| crystal | case | functional | result |
|---|---|---|---|
| gaseous Sn(NH2)3(NMe2) | - | PBE0-D3(BJ) | shortest Sn-N bond in the coordination sphere of the central atom 2.017 Å; r_max(Sn–N), central atom to ligand 2.026 Å; IAO atomic charge at the Sn center 1.53 e; Q_Bader of the central Sn 2.16 e |
| gaseous Sn(NH2)2⁻ | doublet, anion of: diamidotin | ωB97X-D3(BJ) | shortest center-to-ligand Sn-N distance 2.129 Å; max. central atom-ligand distance d(Sn-N) 2.146 Å; N–Sn–N angle 91 ° |
| gaseous Sn(NMe2)3(OH) | - | PBE0-D3(BJ) | shortest Sn-N bond in the coordination sphere of the central atom 2.004 Å; r_max(Sn–N), central atom to ligand 2.021 Å; R(Sn-O), central atom-ligand 1.973 Å; IAO atomic charge at the Sn center 1.57 e; Q_Bader of the central Sn 2.24 e |
| gaseous Sn(triaz)2 | triaz: 1,3-diisopropyltriazenido | PBE0-D3(BJ) | shortest Sn-N bond in the coordination sphere of the central atom 2.200 Å; r_max(Sn–N), central atom to ligand 2.390 Å; IAO atomic charge at the Sn center 0.58 e; Q_Bader of the central Sn 1.23 e |